Computed values

r2SCAN meta-GGA run on orthorhombic InCu2Y6 [Immm, #71] finished: formation energy from the elements = -0.27 eV per atom
r²SCAN+rVV10 run on rhombohedral InScRb2Br6 [R-3, #148] finished: formation energy from the elements = -1.73 eV per atom